Calculated properties

Within GGA-PBEsol, ordered Mg0.5Cd0.5 in P4/mmm is found to have a resistivity times mean free path, ρλ (along c) of 7.902 10⁻¹⁶ Ω m².
MgNi in R-3m was studied in r²SCAN, where its resistivity times mean free path, ρλ (along c) equals 9.099 10⁻¹⁶ Ω m².
RuPt2RhAl2 in P-4m2 was studied in r²SCAN, where its resistivity times mean free path, ρλ (along c) equals 19.75 10⁻¹⁶ Ω m².
MoAl2 in Pmmn was studied in GGA-PBEsol, where its resistivity times mean free path, ρλ (along c) equals 76.59 10⁻¹⁶ Ω m².
Within r²SCAN, Ca2ZnY in P4mm (remark: doubtful) is found to have a resistivity times mean free path, ρλ (along c) of 15.26 10⁻¹⁶ Ω m².
Within GGA-PBEsol, Nb5Zn in P-62m (in the Zr5Zn lattice) is found to have a resistivity times mean free path, ρλ (along c) of 12.52 10⁻¹⁶ Ω m².
TaNiSb in P6_3/mmc was studied in GGA-PBEsol, where its resistivity times mean free path, ρλ (along c) equals 15.14 10⁻¹⁶ Ω m², its Poisson's ratio (Hill average) equals 0.384, its longitudinal speed of sound in a polycrystal equals 4.421 km/s, its transverse speed of sound in a polycrystal equals 1.921 km/s and its elastic Debye temperature equals 256.9 K.
Within r²SCAN, Ni3Ga2Al in P4/mmm is found to have a resistivity times mean free path, ρλ (along c) of 8.185 10⁻¹⁶ Ω m².
Within r²SCAN, Hf2MoC3 in P-3m1 is found to have a resistivity times mean free path, ρλ (along c) of 30.16 10⁻¹⁶ Ω m².
Ti2GeO in R-3m was studied in r²SCAN, where its resistivity times mean free path, ρλ (along c) equals 21.12 10⁻¹⁶ Ω m².
Within r²SCAN, Ir2PdAl3 in P4/mmm is found to have a resistivity times mean free path, ρλ (along c) of 13.78 10⁻¹⁶ Ω m².
Within GGA-PBEsol, Ba2SrInC in P4/mmm (on the lattice of Ba2SrInO) is found to have a resistivity times mean free path, ρλ (along c) of 10.58 10⁻¹⁶ Ω m².
SrCo2GeP in I4mm was studied in r²SCAN, where its resistivity times mean free path, ρλ (along c) equals 28.45 10⁻¹⁶ Ω m².
CTi2 in P-3m1 was studied in GGA-PBEsol, where its resistivity times mean free path, ρλ (along c) equals 27.59 10⁻¹⁶ Ω m².
Within GGA-PBEsol, Ca3Cd2Al in P4/mmm is found to have a resistivity times mean free path, ρλ (along c) of 15.57 10⁻¹⁶ Ω m².
BaGa4 in I4/mmm was studied in GGA-PBEsol, where its resistivity times mean free path, ρλ (along c) equals 27.41 10⁻¹⁶ Ω m².